First-principles data

Formula  Symmetry  System  Method  Remark  Result
W(C2H5)F3* → W(C2H5)F2* + F* on W(110)  -  -  rev-vdW-DF2  -  W-F distance in the transition state (breaking bond) 2.53 Å; magnitude of the transition state's imaginary frequency (rigid slab) 240 cm-1; net Bader charge on the adsorbate in the transition state -1.22 e; zero-point correction to the forward barrier -0.03 eV
gas-phase dissociative ionization e⁻ + SiMe(vinyl) → Si(vinyl)⁺ + CH3 + 2 e⁻  -  -  r2SCAN-D4//ωB97X-D3(BJ)  not checked against measurements  thermochemical threshold energy at 0 K 9.80 eV
V_O-2H complex in a-Ga2O3  -  mean over sites  HSE06 hybrid DFT  a learned potential made the glass; not checked against measurements; the RPA puts such levels lower in energy  transition level below conduction band (+2/0) 0.21 eV; transition level below conduction band (+2/0, after any downhill hop at each charge) 0.31 eV
adsorbed SiH2I2 on clean TiN(100)  -  coverage 0.86 per nm², intact  vdW-DF2  the same calculation in r2SCAN+rVV10 missed its lab check; partly dissociated, with a bond stretched by over 18%  adsorption energy (negative if bound) -2.10 eV
HfO2 in the tetragonal P42/nmc phase with 6.25% silicon substitution on the cation sublattice  -  clamped to the polar phase's (001) plane at -1% biaxial strain, in its own lowest orientation, one quasi-random Hf30Si2O64 cell  r2SCAN+rVV10  the tetragonal cell is distorted, and is tetragonal only on average  volume per cation site 32.61 Å³; mean in-plane stress (positive if tensile) -4.3 GPa
amorphous In-Ga-Zn-O (In:Ga:Zn = 1:3:2)  -  defect-free, quenched sample 2  HSE06 ΔSCF on r2SCAN geometries  such values missed their lab check; a learned potential made the glass  change in the mean binding-energy difference O 1s less In 3d (relative to crystalline In2O3) 0.27 eV; change in the mean binding-energy difference O 1s less Ga 2p (relative to crystalline β-Ga2O3) -0.18 eV; change in the mean binding-energy difference O 1s less Zn 2p (relative to crystalline ZnO) -0.25 eV
distorted cubic TaN(100) without adsorbates  -  C atom (bonded to 3 H and C) of intact adsorbed EtSH, coverage 0.65 per nm²  RPBE ΔSCF on r2SCAN+rVV10 geometries  its lab check passed, but had no case like this; the thin slab distorts; the surface is metastable, as it has a lower form; the slab is probably too thin, so it may be 0.4 eV off; a charge-transfer final state, so the main line may lie higher  core-level C 1s binding energy (from the Fermi level, calibrated to one measured line) 286.51 eV
gaseous MoCl(NCMe)  -  name: (acetonitrile)chloromolybdenum  PBE0-D3(BJ)//ωB97X-D3(BJ)  a ground state's spin is unsure  electronic energy of the quartet relative to the sextet 0.07 eV
Si(100) slab with Br surface coverage of 1.7 atoms per square nanometre, built from the bare p(2×2) surface with buckled dimers  -  reaction 1/2 Br2(g) → Br(surface), 1.18 nm² cell  HSE06//r2SCAN+rVV10  r2SCAN+rVV10 missed its lab check on metals  mean reaction energy (from zero up to this coverage) -2.30 eV
atomic H adsorbed on fluorinated monoclinic HfO2(-111), with 18.3 F per nm²  -  coverage 0.76 per nm²  rev-vdW-DF2//r2SCAN+rVV10  not checked against measurements; the surface is metastable, as it has a lower form; a bond of the surface opens  adsorption energy (negative if bound) -0.84 eV; adsorption energy (against half a free H2 molecule) 1.59 eV
a free-standing (111) film of 2 cation layers cut from polar orthorhombic (Pca21) ZrO2  -  polar axis c, bare  one-shot HSE06 on r2SCAN+rVV10 orbitals and geometries  not checked against measurements; the k-mesh can miss a band edge  electron affinity (from the bulk band edge, polarization's positive face) 2.22 eV; electron affinity (from the bulk band edge, polarization's negative face) 2.58 eV
AlN (wurtzite), Er content 33.3% of cation sites  -  stress-free, one quasi-random Al32Er16N48 cell  r2SCAN meta-GGA  the same calculation in r2SCAN+rVV10 missed its lab check  optical permittivity perpendicular to c 5.10; optical permittivity along c 5.22
amorphous In-Ga oxide (In:Ga = 1:5)  -  Ga atom (bonded to 4 O; 3.43 Å from the defect) at an O vacancy holding two H (charge 0; as two H on metals; the missing O was bonded to 3 Ga; nearest metals Ga at 2.0 Å, Ga at 2.0 Å, Ga at 2.5 Å, Ga at 3.2 Å and Ga at 3.6 Å)  r2SCAN meta-GGA  not checked against measurements; a learned potential made the glass; with the core hole its sign may differ  initial-state Ga 1s binding-energy shift (relative to its element's mean in the defect-free film) -0.14 eV; initial-state Ga 1s binding-energy shift (relative to the same atom without the defect) -0.07 eV
NiAl  #221  substitutional F (F_Al) in the off-centre configuration  RPBE + defect scattering theory  not checked against measurements  residual resistivity in the dilute limit 10.7 μΩ cm per at.%
gas-phase dissociation SnCl3(NHMe)⁻ → SnCl2(NHMe) + Cl⁻  -  -  ωB97M-V//ωB97X-D3(BJ)  not checked against measurements  dissociation energy at 0 K 2.00 eV
RuAl  #221  step running parallel to [011] on Al-terminated (100) terraces, unreconstructed, one layer high, from the vicinal (6 -1 1) surface with terraces 12.6 Å wide, lowest-energy edge termination in PBEsol at midway chemical potentials, whose least coordinated atom is Al with 6 neighbours, stoichiometric  RPBE on rescaled PBEsol geometries  such dipoles came out smaller than the few measured ones  step dipole moment per period (positive if it lowers the work function) -0.742 D
the gas-phase dissociation Si(OMe)3(OEt) → Si(OMe)3 + OEt  -  -  ωB97M-V//ωB97X-D3(BJ)  not checked against measurements; a structure keeps a stray imaginary mode  bond dissociation energy at 0 K 5.34 eV
isolated Al atom on a suspended pristine 1H-WSe2 monolayer  -  -  HSE06+rVV10 on r2SCAN+rVV10 geometries  the same calculation in r2SCAN+rVV10 missed its lab check  binding energy (at its deepest site, against the free atom, positive if bound) 1.04 eV; energy relative to the free atom (at the transition state for passing through) 1.24 eV
hydrogenated amorphous SiCN with 21 atomic percent hydrogen (simulated as Si46N32C26H28)  -  reaction Si-H + H2O → Si-OH + H2 of one molecule with one Si-H bond, at one 1.48 Å bond picked as typical, with the attacked Si bonded to 1 H, 1 N and 2 C, and the leaving H to 1 Si  r2SCAN on r2SCAN+rVV10 geometries  the same calculation in r2SCAN+rVV10 missed its lab check on reaction energies; the glass is a bond-switching model; this glass's gap and easiest reactions may be those of defects  reaction energy (from the free gas and the empty glass, with the by-product removed to the gas, negative if favourable) -0.75 eV
gas-phase dissociative electron attachment e⁻ + BBr3(SMe2) → BBr2(SMe2)⁻ (as loosely held pieces) + Br  -  -  PBE0-D3(BJ)//ωB97X-D3(BJ)  not checked against measurements; a ground state's spin is unsure  thermochemical threshold energy at 0 K 3.34 eV
amorphous In-Ga-Zn oxide (In:Ga:Zn = 1:1:2)  -  In atom (bonded to 4 O; 3.25 Å from the defect) at interstitial H (charge -1; as a hydroxyl; nearest metals Zn at 2.5 Å, In at 2.6 Å, Zn at 2.6 Å, Zn at 2.9 Å and Zn at 3.0 Å)  r2SCAN meta-GGA  not checked against measurements; a learned potential made the glass; it may ionize in a larger cell; metals trap two of the electrons, and in HSE06 such forms are almost never as stable as charge +1; includes a lasting rearrangement of the glass; without the cell's charged background, about 0.2 eV higher per unit of positive charge; with the core hole its sign may differ  initial-state In 1s binding-energy shift (relative to its element's mean in the defect-free film) 0.09 eV; initial-state In 1s binding-energy shift (relative to the same atom without the defect) 0.01 eV
Ag_2 on clean α-Al2O3(0001)  -  lowest flat-lying form  r2SCAN+rVV10  the flat form isn't level  shortest Ag-Ag distance within the cluster 2.60 Å; shortest distance to a surface O atom 2.29 Å; net Bader charge on the cluster 0.00 e; net Hirshfeld spin moment on the cluster 0.0 μB; adhesion energy against the free cluster frozen in this shape (positive if bound) 1.88 eV
oxidative addition PtCl2(CO)2(g) + CH4(g) → PtH(CH3)Cl2(CO)2(g)  -  -  ωB97M-V//ωB97X-D3(BJ)  this method missed its lab check on activation energies  activation enthalpy at 298 K (from separated reactants, singlet path) 213.9 kJ/mol
SiCl3* on Si-terminated IrSi(011) (setting with b < a < c)  -  -  rev-vdW-DF2  some starts fell apart, so it may be short-lived  shortest bond from adsorbate Si to surface Ir 2.28 Å; shortest bond from adsorbate Cl to surface Si 2.39 Å; longest Cl-Si bond length within the adsorbate 2.29 Å